Simulation summary

* AlNb2C MAX phase [P63/mmc], Ca on the Nb site (CaNb), dopant: Ca, 25%: r2SCAN+SOC density of states within about 0.4 eV of the Fermi energy 0.505 states/eV per atom
* AlWNb2C2 [P63mc], neutral C-site vacancy (VC) (next to 3 Nb and 3 W), 48-site supercell: DFT (r2SCAN) density of states within about 0.4 eV of the Fermi energy 0.356 states/eV per atom
* Ga5Zn3 [R-3m]: HISS (remark: doubtful) density of states within about 0.4 eV of the Fermi energy 0.247 states/eV per atom
* Al6CuLa2Si4 [R-3m]: hybrid DFT (HSE06) density of states within about 0.4 eV of the Fermi energy 0.227 states/eV per atom
* Ir5Cr4V [P4/mmm], Co on the Ir site (Co_{Ir}) (site 3 of 3), dopant: Co, 20%: TPSS density of states within about 0.4 eV of the Fermi energy 1.066 states/eV per atom
* V2MgO4 [I41/amd], Sb on the vanadium site (Sb_{V}), 1 of 8 replaced: DFT (r2SCAN) (remark: doubtful) density of states within about 0.4 eV of the Fermi energy 0.286 states/eV per atom, spin polarisation near the Fermi level 27.02 %, total magnetization of the cell 3.059 Bohr magnetons
* Al2Cu4AgNi [R3m], neutral Al on the Ag site (AlAg), 32-site supercell: rev-vdW-DF2 density of states within about 0.4 eV of the Fermi energy 0.310 states/eV per atom
* Nb2SSe3 [P-6m2], neutral S-site vacancy (VS), 36-site supercell: DFT (r2SCAN) density of states within about 0.4 eV of the Fermi energy 0.629 states/eV per atom
* Ta4Se7S [Cm]: rVV10 density of states within about 0.4 eV of the Fermi energy 0.516 states/eV per atom, excess enthalpy over a mechanical mixture of R-3m TaS2 and R-3m TaSe2 0.670 meV per atom
* ZrTiNi2Ge4 [P4mm], As substituting for Ge (site 1 of 3), 1 in 16: DFT (r2SCAN) density of states within about 0.4 eV of the Fermi energy 0.657 states/eV per atom
* In2TiHf9 [P4/mmm], neutral H interstitial (H_{i}), 24-site supercell: DFT (r2SCAN) density of states within about 0.4 eV of the Fermi energy 0.933 states/eV per atom
* MoWNb2Si8 [Cmm2]: SG4 density of states within about 0.4 eV of the Fermi energy 0.264 states/eV per atom
* Pd4Ti3 [R-3], Co on the Pd site (CoPd) (8-fold site), 1 of 16 replaced: BLYP density of states within about 0.4 eV of the Fermi energy 1.115 states/eV per atom
* Ag7Al [P-1], neutral B interstitial, 24-atom cell: rMS-RPBEl density of states within about 0.4 eV of the Fermi energy 0.257 states/eV per atom
* Al4NiPtRu2 [P4/mmm], Cu on the Ni site (CuNi), 1 of 4 replaced: r2SCAN-L density of states within about 0.4 eV of the Fermi energy 0.277 states/eV per atom
* CuZr5Sb3 [P63/mcm], Hf on the Zr site (HfZr) (8-fold site), 1 of 20 replaced: OFR2 density of states within about 0.4 eV of the Fermi energy 0.590 states/eV per atom
* GaZr4C2 [Cmcm], Hf on the Zr site (HfZr) (4-fold site), 1 of 24 replaced: hybrid DFT (HSE06) density of states within about 0.4 eV of the Fermi energy 0.375 states/eV per atom
* Bi4La8SbTe3 [R-3m], neutral Te-site vacancy (VTe), 32-site supercell: hybrid DFT (HSE06) density of states within about 0.4 eV of the Fermi energy 0.371 states/eV per atom
* GaAu2PdSc4 [R-3m]: WC density of states within about 0.4 eV of the Fermi energy 0.765 states/eV per atom
* hexagonal tantalum diboride, Hf on the Ta site (HfTa), 1 of 8 replaced: hybrid DFT (HSE06) density of states within about 0.4 eV of the Fermi energy 0.267 states/eV per atom
* SnZnCu14 [Amm2]: HISS density of states within about 0.4 eV of the Fermi energy 0.215 states/eV per atom
* ReMoS2Te2 [Imm2], neutral Te on the S site (TeS) (next to 2 Mo and 1 Re), 24-site supercell: DFT-PBEsol density of states within about 0.4 eV of the Fermi energy 0.426 states/eV per atom
* AlB2-type ScB2 [P6/mmm], Lu substituting for Sc, 1 in 18: r2SCAN+D3(BJ)+SOC density of states within about 0.4 eV of the Fermi energy 0.275 states/eV per atom
* Ca3YNi8 [Cm]: HSEsol density of states within about 0.4 eV of the Fermi energy 0.509 states/eV per atom
* AlGa5Y [P4/mmm]: hybrid DFT (HSE06) density of states within about 0.4 eV of the Fermi energy 0.333 states/eV per atom
* Ni2RhCr [F222], neutral Ni-site vacancy (VNi) (site 1 of 2), 32-site supercell: r2SCAN+rVV10 (remark: doubtful) density of states within about 0.4 eV of the Fermi energy 1.102 states/eV per atom, spin polarisation near the Fermi level -0.91 %, total magnetization of the cell 0.713 Bohr magnetons, max. atomic spin moment m_s 2.675 Bohr magnetons
* Al3Y2Si2 [C2/m], Ta on the Y site (TaY), 1 of 8 replaced: DFT-PBEsol density of states within about 0.4 eV of the Fermi energy 0.290 states/eV per atom
* SnHfS2Te2 [P3m1], neutral Sn-site vacancy (VSn) (next to 6 S), 36-site supercell: rVV10 density of states within about 0.4 eV of the Fermi energy 0.643 states/eV per atom
* Cu6PdPt [P4/mmm]: r2SCAN+SOC density of states within about 0.4 eV of the Fermi energy 0.406 states/eV per atom
* Zn2PtCo [Fm-3m]: vdW-DF2 (remark: doubtful) density of states within about 0.4 eV of the Fermi energy 0.599 states/eV per atom
* Pt7Ru5 [Cm], Au on the Pt site (AuPt) (site 1 of 7), 1 of 21 replaced: vdW-DF2 density of states within about 0.4 eV of the Fermi energy 1.075 states/eV per atom
* NiSrGe2 [R-3m], neutral Ge-site vacancy (VGe), 32-site supercell: DFT-PBEsol density of states within about 0.4 eV of the Fermi energy 0.396 states/eV per atom